Simulation summary

compound	system	theory	remark	result
perovskite (SrTiO3)_4 cell with Y occupying 1 and Ta occupying 1 of the Ti positions	lowest arrangement found, stress-free, space group P1, pseudocubic axes a ≤ b ≤ c	GGA-PBEsol	not checked against measurements; omits the quantum motion that keeps real SrTiO3 non-polar; includes local shifts around the defects	average a-axis polar displacement of titanium atoms 0.046 Å; mean polar off-centring of titanium along the b axis 0.136 Å; avg. Ti polar shift ∥ c 0.149 Å
(Sc, F) co-substituted perovskite SrTiO3 (1 Sc on Ti sites and 1 F on O sites per 8 formula units)	lowest arrangement found, stress-free, space group Cm, pseudocubic axes a ≤ b ≤ c	r2SCAN+rVV10	not checked against measurements; omits the quantum motion that keeps real SrTiO3 non-polar; includes local shifts around the defects	average a-axis polar displacement of titanium atoms 0.029 Å; mean polar off-centring of titanium along the b axis 0.029 Å; avg. Ti polar shift ∥ c 0.088 Å
anatase cell of 8 TiO2 units with boron replacing 1 of the titanium atoms and 1 H in the interstices	lowest arrangement found, stress-free, space group P1, the ideal anatase cell's axes a ≤ b	r2SCAN+rVV10	not checked against measurements; includes local shifts around the defects	average a-axis polar displacement of titanium atoms 0.010 Å; mean polar off-centring of titanium along the b axis 0.005 Å; avg. Ti polar shift ∥ c 0.040 Å
rutile cell of 8 TiO2 formula units in which cerium replaces 4 of the titanium atoms	one quasi-random cell, stress-free, space group P1, the ideal rutile cell's axes a ≤ b	LDA	not checked against measurements; the rutile cell is partly reconstructed; undoped rutile TiO2 comes out much too soft; includes local shifts around the defects	average a-axis polar displacement of titanium atoms 0.096 Å; mean polar off-centring of titanium along the b axis 0.107 Å; avg. Ti polar shift ∥ c 0.175 Å
SrTiO3 perovskite	(001) film clamped to the lattice of SrRuO3, space group Cc, pseudocubic axes a ≤ b	GGA-PBEsol	not checked against measurements; functionals disagree on how polar it is; its symmetry isn't settled; omits the quantum motion that keeps real SrTiO3 non-polar	average a-axis polar displacement of titanium atoms 0.059 Å; mean polar off-centring of titanium along the b axis 0.059 Å; avg. Ti polar shift ∥ c 0.040 Å
perovskite (SrTiO3)_4 cell with In occupying 1 and Nb occupying 1 of the Ti positions	lowest arrangement found, stress-free, space group P1, pseudocubic axes a ≤ b ≤ c	LDA	not checked against measurements; functionals disagree on how polar it is; omits the quantum motion that keeps real SrTiO3 non-polar; includes local shifts around the defects	average a-axis polar displacement of titanium atoms 0.051 Å; mean polar off-centring of titanium along the b axis 0.043 Å; avg. Ti polar shift ∥ c 0.010 Å
rutile TiO2 with 2 Al for Ti and 1 O vacancy in 16 formula units	lowest arrangement found, (101) film clamped to the lattice of RuO2, space group P1, the ideal rutile cell's axes	r2SCAN+rVV10	not checked against measurements; the rutile cell can't hold a distortion that may lower it; for one orientation of the dopants; undoped rutile TiO2 comes out much too soft; includes local shifts around the defects	average a-axis polar displacement of titanium atoms 0.034 Å; mean polar off-centring of titanium along the b axis 0.032 Å; avg. Ti polar shift ∥ c 0.001 Å
perovskite CaTiO3 with 3 Y for Ca and 3 Al for Ti in 8 formula units	one quasi-random cell, stress-free, space group P1, pseudocubic axes a ≤ b ≤ c	r2SCAN+rVV10	not checked against measurements; the perovskite cell's tilts and polarity may come from its cation order; includes local shifts around the defects	average a-axis polar displacement of titanium atoms 0.003 Å; mean polar off-centring of titanium along the b axis 0.010 Å; avg. Ti polar shift ∥ c 0.015 Å
perovskite (SrTiO3)_4 cell with Ga occupying 1 and Ta occupying 1 of the Ti positions	lowest arrangement found, stress-free, space group P4, pseudocubic axes a ≤ b ≤ c	GGA-PBEsol	not checked against measurements; functionals disagree on whether it's polar; omits the quantum motion that keeps real SrTiO3 non-polar; includes local shifts around the defects	average a-axis polar displacement of titanium atoms 0.000 Å; mean polar off-centring of titanium along the b axis 0.000 Å; avg. Ti polar shift ∥ c 0.069 Å
rutile-structured TiO2 with 2 indium substituted for titanium and 1 missing oxygen atom per 12 formula units	lowest arrangement found, stress-free, space group Pm, the ideal rutile cell's axes a ≤ b	r2SCAN+rVV10	not checked against measurements; the rutile cell can't hold a distortion that may lower it; undoped rutile TiO2 comes out much too soft; includes local shifts around the defects	average a-axis polar displacement of titanium atoms 0.039 Å; mean polar off-centring of titanium along the b axis 0.039 Å; avg. Ti polar shift ∥ c 0.005 Å
perovskite SrTiO3 with 1 Ti replaced by Zr in a supercell of 4 formula units	(001) film at +1% biaxial strain, space group P1, pseudocubic axes a ≤ b	r2SCAN+rVV10	not checked against measurements; for one orientation of the dopants; omits the quantum motion that keeps real SrTiO3 non-polar; includes local shifts around the defects	average a-axis polar displacement of titanium atoms 0.087 Å; mean polar off-centring of titanium along the b axis 0.086 Å; avg. Ti polar shift ∥ c 0.070 Å
perovskite (BaTiO3)_8 cell with Al occupying 1 and Ta occupying 1 of the Ti positions	lowest arrangement found, stress-free, space group Cm, pseudocubic axes a ≤ b ≤ c	GGA-PBEsol	not checked against measurements; includes local shifts around the defects	average a-axis polar displacement of titanium atoms 0.059 Å; mean polar off-centring of titanium along the b axis 0.059 Å; avg. Ti polar shift ∥ c 0.098 Å
(001) SrTiO3/BaTiO3 perovskite SL	3 and 1 cation planes in turn, stress-free, space group Pc, pseudocubic axes a ≤ b	LDA	not checked against measurements; its symmetry isn't settled; omits the quantum motion that keeps real SrTiO3 non-polar	average a-axis polar displacement of titanium atoms 0.038 Å; mean polar off-centring of titanium along the b axis 0.038 Å; avg. Ti polar shift ∥ c 0.028 Å
anatase TiO2 supercell of 8 formula units with 1 Be and 2 Sb substituting for Ti	lowest arrangement found, stress-free, space group P1, the ideal anatase cell's axes a ≤ b	LDA	not checked against measurements; includes local shifts around the defects	average a-axis polar displacement of titanium atoms 0.020 Å; mean polar off-centring of titanium along the b axis 0.001 Å; avg. Ti polar shift ∥ c 0.047 Å; formal-charge ionic polarization 15.1 μC/cm²
rutile TiO2 with 1 Mg for Ti and 2 Ta for Ti in 16 formula units	lowest arrangement found, stress-free, space group Cm, the ideal rutile cell's axes a ≤ b	r2SCAN+rVV10	not checked against measurements; the rutile cell can't hold a distortion that may lower it; functionals disagree on how polar it is; undoped rutile TiO2 comes out much too soft; includes local shifts around the defects	average a-axis polar displacement of titanium atoms 0.009 Å; mean polar off-centring of titanium along the b axis 0.009 Å; avg. Ti polar shift ∥ c 0.014 Å
anatase TiO2 with 1 Gd for Ti and 1 interstitial H in 8 formula units	lowest arrangement found, stress-free, space group P1, the ideal anatase cell's axes a ≤ b	r2SCAN+rVV10	not checked against measurements; includes local shifts around the defects	average a-axis polar displacement of titanium atoms 0.021 Å; mean polar off-centring of titanium along the b axis 0.040 Å; avg. Ti polar shift ∥ c 0.045 Å
rutile-type TiO2 with 1 Sc and 1 P substituted on the Ti sublattice per 8-formula-unit cell	lowest arrangement found, stress-free, space group Cm, the ideal rutile cell's axes a ≤ b	GGA-PBEsol	not checked against measurements; undoped rutile TiO2 comes out much too soft; includes local shifts around the defects	average a-axis polar displacement of titanium atoms 0.029 Å; mean polar off-centring of titanium along the b axis 0.029 Å; avg. Ti polar shift ∥ c 0.033 Å
(Sc, F) co-substituted perovskite SrTiO3 (1 Sc on Ti sites and 1 F on O sites per 4 formula units)	lowest arrangement found, stress-free, space group P1, pseudocubic axes a ≤ b ≤ c	r2SCAN+rVV10	not checked against measurements; functionals disagree on how polar it is; omits the quantum motion that keeps real SrTiO3 non-polar; includes local shifts around the defects	average a-axis polar displacement of titanium atoms 0.020 Å; mean polar off-centring of titanium along the b axis 0.019 Å; avg. Ti polar shift ∥ c 0.043 Å
rutile cell of 8 TiO2 formula units in which germanium replaces 6 of the titanium atoms	one quasi-random cell, stress-free, space group Imm2, the ideal rutile cell's axes a ≤ b	GGA-PBEsol	not checked against measurements; undoped rutile TiO2 comes out much too soft; includes local shifts around the defects	average a-axis polar displacement of titanium atoms 0.000 Å; mean polar off-centring of titanium along the b axis 0.000 Å; avg. Ti polar shift ∥ c 0.003 Å; formal-charge ionic polarization 0.7 μC/cm²